First-principles data

Within SCAN, the (100) surface of LiAuS2 (C2/m) (13.4 Å film) (remark: doubtful: it includes the strain energy of another functional's geometry) is found to have an E_surf of 0.24 J/m².

Within r²SCAN+SOC, the (101) face of Nb3B2 (P4/mbm) (7.2 Å thin film) (remark: doubtful: it includes the strain energy of another functional's geometry) is found to have an E_surf of 3.43 J/m².

The (001) face of Co4LaB4 (P4_2/n) (3.8 Å thin film) was studied in HSE06 (remark: doubtful: it includes the strain energy of another functional's geometry), where its E_surf equals 2.66 J/m².

Within r²SCAN, the (100) face of ordered In0.75Ga0.25P (I-42m) (14.4 Å thin film) is found to have an E_surf of 1.08 J/m².

The (110) face of ZnCo3 (P4/mmm) (5.3 Å thin film) was studied in LDA (remark: doubtful: it includes the strain energy of another functional's geometry), where its E_surf equals 2.67 J/m².

The (110) face of GaCuRhTa (F-43m) (8.6 Å thin film) was studied in r²SCAN, where its E_surf equals 1.97 J/m².

Within r²SCAN, the (010) face of AuFeLa3 (C2/m) (3.8 Å thin film) is found to have an E_surf of 0.83 J/m².

The (100) face of IrAsTe (P2_1/c) (12.4 Å thin film) was studied in LDA (remark: doubtful: it includes the strain energy of another functional's geometry), where its E_surf equals 1.03 J/m².

Within HSE06, the (100) surface of Y3PSb2 (I4/mmm) (8.4 Å film) (remark: doubtful: it includes the strain energy of another functional's geometry) is found to have an E_surf of 1.12 J/m².

Within PET-OMAD-S (machine-learned potential), the (001) face of InAuLa (Pnma) (12.3 Å thin film) is found to have an E_surf of 1.00 J/m².

Within PBEsol, the (100) face of AuNbTi (P4/nmm) (8.3 Å thin film) is found to have an E_surf of 2.23 J/m².

Within PBEsol, the (10-10) face of Nb3Ti3GeSi2 (P-62m) (5.9 Å thin film) is found to have an E_surf of 2.82 J/m².